{"formula": "cubic Ni₄AgIn", "sg": "F4̄3m", "xc": "r2SCAN meta-GGA", "reflectance (450 nm) [%]": 53, "reflectance (550 nm) [%]": 64, "reflectance (633 nm) [%]": 66, "reflectance (650 nm) [%]": 66}
{"formula": "orthorhombic Pt₅Zn₂Sn", "sg": "Pbam", "xc": "r2SCAN meta-GGA", "reflectance (450 nm) [%]": 59, "reflectance (550 nm) [%]": 68, "reflectance (633 nm) [%]": 71, "reflectance (650 nm) [%]": 71}
{"formula": "Cu2MnGe", "sg": "P4/mmm", "xc": "r2SCAN meta-GGA", "reflectance (450 nm) [%]": 52, "reflectance (550 nm) [%]": 60, "reflectance (633 nm) [%]": 59, "reflectance (650 nm) [%]": 59}
{"formula": "monoclinic Ag₅SiTe₆", "sg": "C2/m", "xc": "r2SCAN+rVV10", "reflectance (450 nm) [%]": 34, "reflectance (550 nm) [%]": 33, "reflectance (633 nm) [%]": 43, "reflectance (650 nm) [%]": 45}